With DFT (PBEsol), we obtain for Ca<sub>2</sub>TiBiSe<sub>6</sub> (space group R-3) (remark: doubtful: the average over energy may be far from the value at the Fermi level itself, and can even change the other way) a density of electronic states g(E) within roughly 0.2 eV on either side of the Fermi level of 0.583 states/eV per atom.
Calculations on L12 VCo<sub>3</sub> (+2% biaxial strain in the (111) plane) with DFT (LDA) yield a density of electronic states g(E) within roughly 0.2 eV on either side of the Fermi level of 0.844 states/eV per atom, an average Fermi velocity of 2.830 10⁵ m/s, an E<sub>strain</sub> of 16.51 meV per atom and an avg. in-plane stress (+ = tension) of 12.20 GPa.
With DFT (PBEsol), we obtain for HfCr3Al2C2 (space group P3m1) a density of electronic states g(E) within roughly 0.2 eV on either side of the Fermi level of 0.651 states/eV per atom, a G<sub>Hill</sub> of 126.6 GPa, a polycrystalline Young's modulus (Hill) of 307.3 GPa, an elastic modulus C<sub>11</sub> of 341.3 GPa, an elastic modulus C<sub>12</sub> of 85.38 GPa and an elastic modulus C<sub>13</sub> of 109.8 GPa.
With hybrid DFT (HSE06), we obtain for Sc<sub>3</sub>CuAu (space group P2/m) a density of electronic states g(E) within roughly 0.2 eV on either side of the Fermi level of 0.548 states/eV per atom.